First-principles data

crystal, space group, case, functional, remark, result
CuZn2AlS4, I-42m, -, PBEsol, -, volume 18.6 Å3/atom
CuLa2O2, I4/mmm, -, r2SCAN, -, volume 21.3 Å3/atom
WTi3N2, Imm2, -, revTPSS, doubtful: it includes the strain energy of another functional's geometry, heat of formation -1.05 eV atom⁻¹
InCu2Mg3, P4/mmm, "biaxial ε∥ = +1.5%, (001) plane", HSE06, -, calculated band gap 0.00 eV